Simulation summary

r2SCAN gives carbon trapped by the silicon vacancy in cubic Mo3Si (molybdenum silicide) in Pm-3n, no. 223 (remark: not checked against measurements) a log10 of the vacancies per host atom needed to trap half of the C (100 °C) of -37.2, a log10 of the vacancies per host atom needed to trap half of the C (400 °C) of -21.3 and a log10 of the vacancies per host atom needed to trap half of the C (800 °C) of -13.9.
RPBE on rescaled r²SCAN geometries gives C trapped at a vacancy of Nb in NbSi2 in P6222 (remark: not checked against measurements) a log10 of the vacancies per host atom needed to trap half of the C (100 °C) of -13.5, a log10 of the vacancies per host atom needed to trap half of the C (400 °C) of -7.9 and a log10 of the vacancies per host atom needed to trap half of the C (800 °C) of -5.3.
PBEsol on rescaled r²SCAN geometries gives carbon trapped by the nitrogen vacancy in trigonal V2N (vanadium nitride) in P-31m, no. 162 (lowest in energy of the symmetry-distinct N sites) (remark: not checked against measurements; the lowest interstitial has a host atom off its site, which may take a high barrier to reach; in the undisturbed crystal it would dissolve less, bind to vacancies more strongly and perhaps move faster) a log10 of the vacancies per host atom needed to trap half of the C (100 °C) of -28.3, a log10 of the vacancies per host atom needed to trap half of the C (400 °C) of -15.7 and a log10 of the vacancies per host atom needed to trap half of the C (800 °C) of -9.8.